Compound  Space group  Case  Functional  Remark  Result
monoclinic hafnium(IV) oxide  P2_1/c  silver replacing hafnium, energetically preferred configuration in each charge state  DFT-HSE06  not checked against measurements  minimum principal component of the elastic dipole tensor, charge state -3, Fermi level at the valence band maximum (positive for expansion) 9.0 eV; intermediate principal component of the defect elastic dipole in charge state -3, Fermi energy at the valence-band maximum, positive for a defect that expands the host 16.0 eV; largest principal value of the elastic dipole tensor in charge state -3 with the Fermi level at the VBM (positive for lattice expansion) 25.4 eV
4H-carborundum  P6_3mc  germanium interstitial, in the energetically most favorable arrangement on its migration route  DFT-r2SCAN  a rival form or path lies close; not checked against measurements  minimum principal component of the elastic dipole tensor, charge state +2, Fermi level at the valence band maximum (positive for expansion) 20.0 eV; intermediate principal component of the defect elastic dipole in charge state +2, Fermi energy at the valence-band maximum, positive for a defect that expands the host 20.2 eV; largest principal value of the elastic dipole tensor in charge state +2 with the Fermi level at the VBM (positive for lattice expansion) 22.5 eV